Simulation summary

Q: What does DFT (r2SCAN) give for interstitial oxygen near the interface between amorphous HfO₂ and the underlying amorphous Al₂O₃ (1.8 Å into the amorphous HfO2 from interface 1, bonded to 2 Al + 1 O at charge +2, bonded to 4 Al at charge -2) (remark: one site in one model; a metastable level in HSE06; the glass itself may hold the carrier; not converged with the cell's size; its depth differs with its charge; the same calculation in HSE06 missed its lab check)?
A: The thermodynamic transition level ε(-1/-2) relative to the valence band maximum of amorphous HfO₂ is 0.65 eV.

Q: What does hybrid DFT (HSE06) give for an As vacancy near the interface of HfO2 on GaAs(110) (5.0 Å into the GaAs from interface 1, the upper (110) face of GaAs against HfO2, at a site bonded to 4 Ga) (remark: one site in one model; a metastable level; this method missed its lab check)?
A: The thermodynamic transition level ε(+1/0) relative to the valence band maximum of amorphous HfO₂ is 4.22 eV, the trap level (+1/0) below E_C of a-HfO₂ is 1.34 eV, the E(0/-1) − E_V, with E_V of GaAs is 0.71 eV, the trap depth below the GaAs conduction band edge, 0/-1 transition is 0.54 eV, the thermodynamic transition level ε(0/-1) relative to the valence band maximum of amorphous HfO₂ is 4.14 eV and the trap level (0/-1) below E_C of a-HfO₂ is 1.42 eV.